formula  symmetry  case  method  lattice volume expansion due to a single fluorine interstitial [Å3]  Δμ_tot of the cell upon incorporation of a single F atom [μ_B]
ordered Ge0.125Si0.875  P-43m  fluorine interstitial  r²SCAN  11.3  0.00